DFT results

At the SG4 level, orthorhombic Au<sub>6</sub>Ag<sub>5</sub>Cu(001) surface (Immm) (18.2 Å thick) shows a N(E) within ~0.2 eV of E<sub>F</sub> of 0.317 states/eV per atom.
According to DFT-r2SCAN, tetragonal SrNiAgGe(100) surface (P4/nmm) (4.0 Å thick) (remark: doubtful: it includes the strain energy of another functional's geometry) has a surface formation energy of 0.91 J/m².
According to PET-OMAD-S (machine-learned potential), tetragonal Y<sub>2</sub>Pd<sub>2</sub>In(100) surface (P4/mbm) (11.5 Å thick) has a surface formation energy of 1.29 J/m².
At the DFT-HSE06 level, tetragonal Cs<sub>2</sub>PbCl<sub>2</sub>At<sub>2</sub> (I4/mmm) shows a cell volume per atom of 46.5 Å^3/atom.